Simulation summary

Calculations on V(O)-Hᵢ in hexagonal lanthanum sesquioxide (charge -3, spin 1, on the O site with 4 La at a mean 2.39 Å, about C3v symmetry, nucleus: H with 4 La at 2.28 to 2.38 Å, part of the defect, 2.28 Å from the atom with the most spin) with HSE06 (remark: not fully relaxed) yield an isotropic ¹H hyperfine coupling a of -2.73 MHz, an axial ¹H hyperfine coupling b (A∥ = a + 2b) of -0.50 MHz, a net spin on the atom (in its Voronoi cell) of 0.043 electrons and a net s spin on the atom (in its PAW sphere) of -0.001 electrons.

Calculations on S(N)-Hᵢ in c-boron nitride (charge +1, spin 1/2, about Cs symmetry, nucleus: H with 1 N at 1.03 Å and 1 B at 1.34 Å, part of the defect, 1.34 Å from the atom with the most spin) with DD-PBE0 on HSE06 geometries (remark: this charge is never the stable one) yield an isotropic ¹H hyperfine coupling a of -30.3 MHz, an axial ¹H hyperfine coupling b (A∥ = a + 2b) of 53.1 MHz and a net spin on the atom (in its Voronoi cell) of 0.135 electrons.